DFT results

Calculations on the reaction Si(nPr)Cl3 → Si(nPr)Cl2* + Cl* (Si(nPr)Cl3 = trichloro(propyl)silane) on a-HfO<sub>2</sub> with a surface OH coverage of 6.7 per nm² (1.19 nm² cell) with rev-vdW-DF2//r2SCAN+rVV10 (remark: not checked against measurements; one patch of a glass that a learned potential made; other bonds change too) yield an E(adsorbed products) − E(separated reactants) of -1.38 eV.
Calculations on the reaction 4 PC8H18O3* → P2C16H34O5* + PC8H19O3* + PC8H17O3* + H2O* at a full inhibitor layer of octylphosphonic acid (bound by OctPO3H2 → PC8H18O3* + ½ H2; 5.0 per nm²) on bare (100) face of TiN (1.78 nm² cell) with r2SCAN+rVV10 (remark: this method missed its lab check on layers' densities and losses; other bonds change too; the products may lie far above their lowest places) yield a reaction energy before product desorption of 1.47 eV.
With HSE06-D3(BJ)//r2SCAN+rVV10, we obtain for the reaction [C2H3O2]* + CoCp(CO)2 → [C2H3O2]Co(C5H5)(CO)* + CO (CoCp(CO)2 = dicarbonyl(cyclopentadienyl)cobalt) at a full inhibitor layer of acetic acid (bound by AcOH + OH* → C2H3O2* + H2O; 0.7 per nm²) on methylated a-SiO<sub>2</sub> slab modeling SiOCH, bearing 2.8 Si-CH<sub>3</sub> groups and 1.4 OH groups per nm² (1.45 nm² cell) (remark: not checked against measurements; one patch of a glass that a learned potential made; the slab may have a lower form) an E(adsorbed products) − E(separated reactants) of 1.07 eV and a net reaction energy with reactants and products at infinite separation of 1.25 eV.